formula & symmetry & system & theory & result & experiment \\
\hline
monoclinic Hf15ReO32 & Cm & (100) surface & r2SCAN & surface energy per unit area 1.3 J/m2 & - \\
InTaSe2 & P-6m2 & - & PBEsol & total magnetic moment per atom 0.0 μB per atom & - \\
cubic Ta3Co3C & Fd-3m & - & r2SCAN & formation enthalpy -0.3 eV/atom & - \\
tetragonal SbOBr & P4/nmm & - & HSE06+D3 & calculated bandgap 2.2 eV & - \\
Mn5Si3-type Zr5Si3 & P63/mcm & interstitial O & r2SCAN & binding energy of a single interstitial O atom 5.80 eV; ΔV on adding one O atom -4.6 Å³; change in total magnetic moment of the cell on adding one O atom 0.00 μB & - \\
A15 Nb3Si & Pm-3n & - & LDA & formation enthalpy -0.4 eV/atom & - \\
α-quartz-type BeF2 & - & - & r2SCAN & bulk modulus K 24 GPa & BeF2 (amorphous): bulk modulus = 19 GPa (adiabatic) \\
wurtz-stannite Li2CdGeS4 & - & - & HSE06 & calculated Eg (direct) 3.51 eV; calculated E_gap with SO coupling 3.49 eV & optical gap = 3.15 eV (powder, direct, diffuse reflectance) \\
monoclinic Ag24TaSb7S32 & Cm & - & r2SCANh & total magnetic moment per atom 0.0 μB per atom & - \\
triclinic ordered Ba2GeTe2.5Se1.5 & P1 & - & HSE06 & calculated bandgap 1.4 eV & - \\
Nb5N6 & P63/mcm & - & r2SCAN & ρ_calc 7.45 g/cm3; energy above the convex hull of competing phases -33 meV/atom; cohesive energy (E_coh) 6.82 eV/atom; electronic DOS g(EF) 0.41 per eV per atom & - \\
rhombohedral BiAlO3 & - & - & HSE06 & calculated bandgap 4.1 eV & - \\